Q: What does r2SCAN meta-GGA give for Sc₃CoSn (P6₃/mmc, hexagonal)?
A: The fractional change in magnetic moment per fractional change in volume is 3.48 and the bulk modulus (K) is 69.6 GPa.

Q: What does r2SCAN+rVV10 give for C₁₁H₁₁BrN₂O₂ (P2₁, monoclinic)?
A: The V_zz(Br) is 65.8 ×10²¹ V/m², the Br quadrupolar asymmetry parameter η_Q is 0.06, the magnitude of C_Q(Br) is 491 MHz and the Br NQR frequency ν_NQR (highest line) is 246 MHz.